DFT results

PET-OMat-S+D3(BJ) (machine-learned potential) predicts that a neutral Bi antisite on the Sc site in BiO3Sc (R-3) (relative to the pure elements, supercell of 30 atoms) has a defect formation energy of 6.24 eV. mBEEF predicts that a neutral Al antisite on the Mg site (16-fold site) in Al9Mg5 (R-3m) (supercell size: 56 atoms, chemical potential limit: Mg-rich) (remark: doubtful: it includes the strain energy of another functional's geometry) has a defect formation energy of 0.38 eV. r²SCAN+SOC predicts that a neutral Mo vacancy (site 3 of 4) in TaMo3 (P4/mmm) (32-atom cell, Mo-rich) has a defect formation energy of 4.16 eV. DFT (PBEsol) gives a neutral C vacancy in a sheet of CF2Sc2 (relative to the pure elements, supercell of 35 atoms) a defect formation energy of 1.91 eV.